| Compound | Symmetry | Case | Theory | Result |
|---|---|---|---|---|
| MoReSe₄ | P6̄m2 | - | LAK | mean density of states in a window of roughly ±0.2 eV centred on EF 0.524 states/eV per atom |
| CaGe₂Pd₂ | I4/mmm | biaxially strained by -1.5% in the (001) plane | GGA-PBEsol | mean density of states in a window of roughly ±0.2 eV centred on EF 0.535 states/eV per atom; mean in-plane stress (negative in compression) -1.632 GPa |
| Pt₃Se₄Te₂ | P3m1 | - | DFT-LDA | mean density of states in a window of roughly ±0.2 eV centred on EF 0.334 states/eV per atom |
| Pb₅Sb | R32 | - | GGA-PBEsol | mean density of states in a window of roughly ±0.2 eV centred on EF 0.519 states/eV per atom |